First-principles data

tetragonal CuNi₃La₂As₄ (P4̄m2) by HSE06 -> average DOS within approximately ±0.4 eV of the Fermi level 0.274 states/eV per atom
tetragonal NbTaHf (100) (I4mm), 5.0 Å thick film by PBEsol -> electron work function 3.7 eV
CuPtZr₄, (100) slab, approx. thickness 10 Å, Ti instead of the outermost Zr by PBEsol -> ⟨dNN⟩ 2.664 Å, thickness t measured between outermost atomic centres 7.732 Å, distance from a substituted site to the nearest host atom in the film 2.562 Å
tetragonal AlMoNbTi (110) (P4mm), 4.6 Å thick film by r2SCAN -> average DOS within approximately ±0.2 eV of the Fermi level 1.163 states/eV per atom
ilmenite MnCoO₃, neutral Mnᵢ, 40-atom cell, chemical potentials of the pure elements by PBEsol -> formation enthalpy 1.3 eV
tetragonal GaZrSe (P4/nmm), neutral Gaᵢ, 24-atom cell, chemical potentials of the pure elements by r²SCAN+SOC (remark: doubtful: it includes the strain energy of another functional's geometry) -> formation enthalpy 0.7 eV
monoclinic Zn₂SrF₆ (C2/m) by PET-MAD-S 1.6 (machine-learned potential) (remark: without LO-TO splitting) -> highest phonon wavenumber at q = 0 (without LO–TO splitting) 469 1/cm
tetragonal W₄Al (I4/m) by PBEsol -> mean atomic volume 15 Å^3/atom
MgIr4, (110) film, about 13 Å thick ({210} on the underlying cubic axes) by PBEsol -> electron work function 5.2 eV
orthorhombic In₅ZnAs₅Sb (Fmm2), intermediate pair configuration by BEEF-vdW -> computed highest occupied to lowest unoccupied eigenvalue gap 0.000 eV
hexagonal Ga₃Pd₂NiMg₃ (P6̄2m) by WC (remark: doubtful: it includes the strain energy of another functional's geometry) -> ΔHf -0.5 eV per atom
tetragonal Pd₅Zr₃ (110) (P4/mmm), 12.2 Å thick film by BEEF-vdW (remark: doubtful: it includes the strain energy of another functional's geometry) -> surface energy σ 1.5 J m-2
Ni4ZnAl (C2/m) by PBEsol -> computed E_gap 0.0 eV
tetragonal BiMg₂Li₂As (P4̄m2) by PBEsol -> bulk modulus B0 41 GPa
orthorhombic CuLa₂SbS₅ (Ima2), P_Sb, 1 of 4 replaced by r2SCAN -> unit cell dimension a 13.26 Å, unit-cell parameter b 7.599 Å, cell length c 7.727 Å, ⟨d⟩ from the doped site to its 4 NNs 2.411 Å, per-atom volume change ΔV/V0 -0.158 %
tetragonal Ir₂FeTi₃ (110) (P4/mmm), 4.1 Å thick film by HSE06 -> computed E_gap 0.0 eV